According to PBEsol, trigonal B4P3As (P3m1) (under +1.2% shear between [11-20] and [1-100]) has a low-frequency dielectric constant of 9.5.